Calculations on SrAcCoO4 (space group Ama2) with r2SCAN+U yield an electrons per atom (filled shells, Co 3d) of 7.0, a band centre from the Fermi level (filled shells, Co 3d) of -3.70 eV, an electrons per atom (filled shells, Ac 6d) of 1.1, a band centre from the Fermi level (filled shells, Ac 6d) of -3.23 eV, an electrons per atom (filled shells, Ac 5f) of 0.4 and a band centre from the Fermi level (filled shells, Ac 5f) of -2.79 eV.
Calculations on monoclinic intermetallic Mg₆PdAg₃ (space group #11) with r2SCAN yield an electrons per atom (filled shells, Pd 4d) of 9.7, a band centre from the Fermi level (filled shells, Pd 4d) of -3.13 eV, an electrons per atom (filled shells, Ag 4d) of 9.9 and a band centre from the Fermi level (filled shells, Ag 4d) of -5.39 eV.
With r2SCAN, we obtain for orthorhombic intermetallic Pd₅Cu₆Au (space group #71) an electrons per atom (filled shells, Pd 4d) of 9.5, a band centre from the Fermi level (filled shells, Pd 4d) of -2.52 eV, an electrons per atom (filled shells, Cu 3d) of 9.8, a band centre from the Fermi level (filled shells, Cu 3d) of -2.05 eV, an electrons per atom (filled shells, Au 5d) of 9.7 and a band centre from the Fermi level (filled shells, Au 5d) of -4.64 eV.
With r2SCAN+U, we obtain for monoclinic strontium ytterbium molybdenum oxide Sr₂YbMoO₆ (space group #14) an electrons per atom (filled shells, Yb 5d) of 1.2, a band centre from the valence band top (filled shells, Yb 5d) of -4.20 eV, an electrons per atom (filled shells, Yb 4f) of 13.2, a band centre from the valence band top (filled shells, Yb 4f) of -1.63 eV, an electrons per atom (filled shells, Mo 4d) of 3.5 and a band centre from the valence band top (filled shells, Mo 4d) of -5.21 eV.